DFT results

When the surface reaction CHCCH(O)CHCCH* + O* ⟶ CHCCHCH(O)CC* + OH* on the Rh(100) slab is calculated with RPBE//rev-vdW-DF2, the E_a relative to separately adsorbed reactants is 1.48 eV. When the reaction Ir(cod)(Cp)* + O* → Ir(Cp)* + cyclo[CH(O)CH2CH2CHCHCH2CH2CH]* on Ir(211) (cod: 1,5-cyclooctadiene) is calculated with RPBE//rev-vdW-DF2 (remark: an adsorbate's ring lies on the surface, and has nearly left its metal; the saddle is only one stage's, and another may be higher; the barrier may be far too high, as the path may not begin at the reactant's lowest pose; DFT didn't follow the whole path), the E_a relative to separately adsorbed reactants is 3.72 eV. We ran optB88-vdW//rev-vdW-DF2 on the reaction SiH4* + F* → SiH3* + HF* on Si-terminated tetragonal MoSi2(112) precovered with 16.9 F per nm² (1.24 nm² cell) (remark: the same calculation in rev-vdW-DF2 missed its lab check on clean surfaces' barriers; the surface itself rearranges; the layer has a lower arrangement that the search missed; the layer rearranges into a lower form than its reference; may include a further rebuilding of the surface; the barrier may be too low, as DFT didn't follow the whole path) and found that its E_a relative to separately adsorbed reactants is 2.70 eV. We ran rev-vdW-DF2 on the reaction Si3H8* + Cl* → SiH3SiH2SiH2* + HCl* on Ni-terminated δ-Ni2Si(100) (axes b < a < c) precovered with 5.7 Cl per nm² (simulation cell of 1.05 nm² in the surface plane) (remark: this method missed its lab check on clean surfaces' barriers; an adsorbed state may be short-lived; it may split as it lands; the barrier may be too high, as the path starts above the reactants' lowest state; the layer rearranges into a higher form than its reference, and a lower one may exist; close to its periodic image, so may depend on the cell's size) and found that its E_a relative to separately adsorbed reactants is 1.59 eV. When the reaction MoCl5* + SiH3* → MoCl4* + SiH3Cl* on Si-terminated Mo5Si3(110) is calculated with optB88-vdW//rev-vdW-DF2 (remark: the same calculation in rev-vdW-DF2 missed its lab check; a much lower path may exist; only an estimate, as no saddle converged; further bonds break past the saddle), the E_a relative to separately adsorbed reactants is 2.46 eV. When Co(N,N,N',N'-tetramethylethylenediamine)Cl₂* + Al* → Co(N,N,N',N'-tetramethylethylenediamine)Cl* + AlCl* on Co(0001) (tmeda: tetramethylethylenediamine) is calculated with r²SCAN+rVV10//rev-vdW-DF2 (remark: the same calculation in rev-vdW-DF2 missed its lab check; a bond is so stretched that an adsorbate may be little more than its pieces; only an estimate, as no saddle converged), the E_a relative to separately adsorbed reactants is 0.21 eV. When the reaction Ti(N(CH3)2)2Cl2* + H* → Ti(N(CH3)2)2Cl* + HCl* on Si-terminated C54-TiSi2(111) precovered with 13.9 H per nm² (simulation cell of 1.36 nm² in the surface plane) is calculated with RPBE//rev-vdW-DF2 (remark: the surface itself rearranges; the barrier may be too high, as the path starts above the reactants' lowest state; the layer rearranges into a higher form than its reference, and a lower one may exist; may include a further rebuilding of the surface), the E_a relative to separately adsorbed reactants is 2.36 eV. We ran rev-vdW-DF2 on the elementary step HfNF₃* + H* → HfNF₂* + HF* on Hf/N-terminated HfN(100) (remark: this method missed its lab check; a much lower path may exist; the saddle is mainly another motion than the bond's breaking; a reactant or product has no intact minimum) and found that its E_a relative to separately adsorbed reactants is 3.33 eV. When the elementary step Ru(C₂H₅)Cl₃* + H* → RuCl₃* + C₂H₆* on Al/Ru-terminated RuAl(110) is calculated with r²SCAN+rVV10//rev-vdW-DF2 (remark: the same calculation in rev-vdW-DF2 missed its lab check; the saddle is only one stage's, and another may be higher; DFT didn't follow the whole path; the slab's lower magnetic state isn't used), the E_a relative to separately adsorbed reactants is 1.01 eV. We ran optB88-vdW//rev-vdW-DF2 on RuF₅* + B* → RuF₄* + BF* on Ru(0001) (23.6 B/nm² precoverage) (simulation cell of 1.02 nm² in the surface plane) (remark: the same calculation in rev-vdW-DF2 missed its lab check on clean surfaces' barriers; the surface itself rearranges; the layer rearranges into a higher form than its reference, and a lower one may exist; an adsorbed state may be short-lived; it may split as it lands; the layer has a lower arrangement that the search missed; the search may have missed a lower arrangement of the layer; only an estimate, as no saddle converged) and found that its E_a relative to separately adsorbed reactants is 0.11 eV. We ran optB88-vdW//rev-vdW-DF2 on MoO₂F₂* + Zn* → MoO₂F* + ZnF* on Mo(110) (14.3 Zn/nm² precoverage) (simulation cell of 1.12 nm² in the surface plane) (remark: the same calculation in rev-vdW-DF2 missed its lab check on clean surfaces' barriers; the barrier may be too low, as DFT didn't follow the whole path; only an estimate, as no saddle converged) and found that its E_a relative to separately adsorbed reactants is 0.33 eV. When the step H₂* + Cl* → HCl* + H* on Ni/Si-terminated NiSi(111) at a pre-existing Cl coverage of 6.9 per nm² (simulation cell of 1.16 nm² in the surface plane) is calculated with optB88-vdW//rev-vdW-DF2 (remark: the same calculation in rev-vdW-DF2 missed its lab check on clean surfaces' barriers; the layer rearranges into a higher form than its reference, and a lower one may exist), the E_a relative to separately adsorbed reactants is 1.01 eV and the reverse activation barrier from the separately adsorbed products is 0.43 eV.